Simulation summary

hybrid DFT (HSE06) run on monoclinic InLaSeS [Pm, No. 6], constrained to the LaAlSeS lattice finished: minimum optical phonon frequency ω_min at the Γ point (imaginary modes negative) = 58.97 cm-1
DFT-PBEsol run on rhombohedral SnPb3Se3Te [R3m, No. 160], (0001) biaxial strain, ε = -1% finished: minimum optical phonon frequency ω_min at the Γ point (imaginary modes negative) = 39.36 cm-1